Computed values

A P–vacancy defect pair (P_Si–V_Hf) in hafnium orthosilicate (HfSiO4) [I41/amd, tetragonal] (charge -1, C1 symmetry, local vibrational mode: the 2nd highest of 2 found about its light atoms, in a phonon gap) was studied in r²SCAN (remark: its lab check passed, but had no case like this; further local modes may be missing; may lie within the host's longitudinal optical band), where its isotopic shift in harmonic frequency when the defect's ¹⁶O is replaced by ¹⁸O equals -14.2 cm-1.